When hexagonal Y2O2S is calculated with DFT (r2SCAN), the hole effective mass in the lightest direction is 0.81 m0, the largest principal effective mass of holes is 6.62 m0, the hole DOS mass is 3.11 m0, the separation ΔE between the top valence band and the next lower band at the hole band edge is 0.00 eV, the smallest separation ΔE_min to the next band for near-edge hole states is 0.00 eV and the abs(E_v↑ − E_v↓) is 0.00 eV.
We ran DFT (r2SCAN) on PbSi9O20 (I-4) and found that its magnetic moment per atom is 0.00 μB/atom.
When TiTaC2 (P4/mmm) is calculated with DFT (r2SCAN), the mass per unit volume is 9.85 g/cm3, the E_hull (compound itself excluded from the hull) is -1 meV/atom, the cohesive energy is 7.87 eV/atom and the N(E_F) is 0.29 per eV per atom.
When Mg4W13Ru12 (No. 217) (without spin polarization) is calculated with DFT (r2SCAN), the formation energy from the elements is 0.09 eV/atom.
We ran DFT (r2SCAN) on FeWN2 (No. 187) and found that its magnetic moment per atom is 0.99 μB/atom.
When Nb2W4Ni6P11S2 (No. 160) (without spin polarization) is calculated with DFT (r2SCAN), the computed energy band gap is 0.00 eV.
We ran DFT (r2SCAN) on the Au2AlO2(01-18) surface (No. 166) and found that its surface energy σ is 1.25 J/m².
When ScHf2Ti6N11 (No. 12) is calculated with DFT-PBEsol, the formation energy from the elements is -1.70 eV/atom.
When As on Si's site in CdZnSi2P4 (I-4) is calculated with the study of a defect (r2SCAN, against HSE06's band edges), the ΔE_f of the defect at midgap under optimal growth conditions for its formation is 1.16 eV.
We ran r2SCAN+U on Cu3Ge2Ta2O12 (No. 201) and found that its cell volume per atom is 10.4 Å^3/atom.
We ran the study of a defect (r2SCAN+rVV10, against HSE06's band edges) on interstitial H in BTe (P63/mmc) and found that its ΔE_f of the defect at midgap under optimal growth conditions for its formation is 1.81 eV.
When Sm3NiAl3Si2 (No. 189) is calculated with DFT (r2SCAN), the cell volume per atom is 19.7 Å^3/atom.